Compound & Case & Theory & Remark & Segregation energy from a substitutional site in bulk Cu (negative if bound) [eV] \\
\hline
Ge at the Σ11 (113)[1-10] symmetric tilt grain boundary in fcc Cu & substituting on the most compressed Cu site, one solute atom per 0.85 nm² & r²SCAN & this method missed its lab check & 0.01 \\